When H_i in a-InGaZnO4 (mean over samples) is calculated with r²SCAN (remark: a learned potential made the glass; the activation energy is too high, to judge by measurements), the percolation threshold energy for long-range hopping above the most stable site, charge state +1 is 1.33 eV.